{"compound": "chlorine at the Σ9 (114)[1-10] symmetric tilt grain boundary in bcc molybdenum", "system": "one segregated atom for every 0.84 nm² of boundary", "method": "DFT (r2SCAN)", "remark": "this method missed its lab check", "segregation energy at the most stable site, relative to a substitutional site in bulk Mo (negative = favorable segregation) [eV]": -2.60}